α-cristobalite SiO2(101) with a single-silanol density of 4.9 nm⁻², band of the bend of OH bonded to Si (mixed with the Si-O stretch of O bonded to Mo and Si; 2 modes per cell) at the reacting site before the step O-Mo(NMe2)3* → O-MoH(NMe2)2* + MeN=CH2 (earlier: Mo(NMe2)4 binds at O-H and loses NMe2 as HNMe2), cell area 1.6 nm²
functional: r²SCAN+rVV10
remark: such values missed their lab check in r2SCAN+rVV10
ω_harm (intensity-weighted mean): 1033 1/cm

hydroxylated α-Al2O3(0001) surface with 15.3 bridging OH groups per nm², band of the C-O stretch of CO bonded to Ru (the lower in wavenumber of 2 such; one mode per cell) at the reacting site after the step Ru(dmbd)(CO)3 → Ru(dmbd)(CO)2* + CO (dmbd = 2,3-dimethylbutadiene), cell area 1.4 nm²
functional: rev-vdW-DF2
remark: such values missed their lab check in r2SCAN+rVV10; the product may have lower forms
harmonic frequency ω: 1916 1/cm

β-Si3N4(0001) (NH2: 6.0 nm⁻², NH: 6.0 nm⁻²), band of the wag of NH2 bonded to Mo (mixed with the torsion of NH2 bonded to Mo; one mode per cell) at the reacting site after the step N-MoF5* + NH3 → N-MoF4(NH2)* + HF (earlier: MoF6 binds at N-H and loses F as HF; one surface proton had also moved), cell area 1.5 nm²
functional: rev-vdW-DF2
remark: such values missed their lab check in r2SCAN+rVV10; the product may have lower forms
harmonic frequency ω: 620 1/cm

amorphous InGaZnO4 with a surface OH density of 6.9 nm⁻², band of the O-Zn stretch of Zn bonded to two O (mixed with the In-O stretch of O bonded to Ga, In and Zn; one mode per cell) at the reacting site after the step O-H* + O-ZnEt* → (O)2Zn* + C2H6 (earlier: ZnEt2 binds at O-H and loses Et as C2H6), cell area 1.2 nm²
functional: rev-vdW-DF2
remark: such values missed their lab check in r2SCAN+rVV10; one small patch, and a learned potential made the glass; the product may have lower forms
harmonic frequency ω: 694 1/cm

otherwise H-passivated (110) surface of Si, band of the Si-Cl stretch of Cl bonded to Si (one mode per cell) at the reacting site before the step Cl* + H* → HCl(g) (at two bonded surface atoms (Si-Cl and Ge-H)), cell area 1.3 nm²
functional: GGA-PBEsol
harmonic frequency ω: 499 1/cm

ZB gallium arsenide, Li_{i}–Cu_{Ga} complex, charge -1, C3v symmetry, local vibrational mode: the highest of 2, mainly a stretch of Cu-Li
functional: r2SCAN meta-GGA
harmonic frequency ω: 376 1/cm
harmonic wavenumber for a supercell of 64 lattice sites with single-k-point sampling: 380 1/cm
harmonic frequency with ⁶Li replacing ⁷Li at the defect's Li site: 403 1/cm

Ge(100)-2×1 saturated with one SH and one H per dimer (SH groups aligned on one side of the row), band of the torsion of CH3 bonded to N (mixed with the skeletal bend at Hf bonded to three N and S; 2 modes per cell) at the reacting site after the step S-H* + Hf(NMe2)4 → S-Hf(NMe2)3* + HNMe2, cell area 1.3 nm²
functional: GGA-PBEsol
remark: the product may have lower forms
ω_harm (intensity-weighted mean): 295 1/cm

bare ruthenium (0001) substrate, band of the symmetric Ru-F stretch of F bonded to three Ru (one mode per cell) at the reacting site before the step F* + SiF3* → SiF4 (earlier: SiF4 dissociates at its bond to F), cell area 1.0 nm²
functional: rev-vdW-DF2
remark: such values missed their lab check in r2SCAN+rVV10
harmonic frequency ω: 373 1/cm

zinc-blende InP (F-43m), Be on In's site next to S on P's site, charge 0, C3v symmetry, local vibrational mode: the highest of 6, 2-fold degenerate
functional: PBEsol at r²SCAN's lattice
harmonic wavenumber for a supercell of 64 lattice sites with single-k-point sampling: 470 1/cm

hydroxylated m-HfO2(-111) with 2.3 terminal and 2.3 bridging OH groups per nm², band of the O-H stretch of hydrogen-bonded OH bonded to Hf and In (one mode per cell) at the reacting site after the step O-H* + InMe3 → O-InMe2* + CH4, cell area 1.3 nm²
functional: rev-vdW-DF2
remark: such values missed their lab check in r2SCAN+rVV10; the product may have lower forms
harmonic frequency ω: 3598 1/cm

bare rhodium (111) substrate, band of the symmetric Rh-Al stretch of Al bonded to two C and three Rh (mixed with the motion of the slab's own bonds; one mode per cell) at the reacting site after the step AlMe3 → AlMe2* + Me*, cell area 1.0 nm²
functional: rev-vdW-DF2
remark: such values missed their lab check in r2SCAN+rVV10; the product may have lower forms
harmonic frequency ω: 304 1/cm

wurtzite gallium nitride, Li_{Ga}–F_{N} complex, charge 0, Cs symmetry, local vibrational mode: the 2nd highest of 6, mostly of atoms other than the defect's Li and F
functional: r2SCAN meta-GGA
remark: may lie within the host's longitudinal optical band
harmonic frequency ω: 753 1/cm
harmonic wavenumber for a supercell of 72 lattice sites with single-k-point sampling: 762 1/cm

2H-molybdenum disulfide (P6_3/mmc, No. 194), Re_{Mo}–N_{S} complex, 2H polytype, at the measured lattice, charge 0, Cs symmetry, local vibrational mode: the 2nd highest of 4
functional: r2SCAN meta-GGA
harmonic frequency ω: 561 1/cm
harmonic vibrational frequency with the defect's ¹⁴N replaced by ¹⁵N: 544 1/cm

zinc-blende GeSi, F_{i}–Sn_{Ge} complex, an ordered alloy, charge +1, C1 but nearly Cs symmetry, further mode above the host's phonon bands: the only one calculated, largest on a Si with 4 Ge as neighbours
functional: r2SCAN meta-GGA
remark: the defect has a further local mode, which wasn't calculated
harmonic frequency ω: 606 1/cm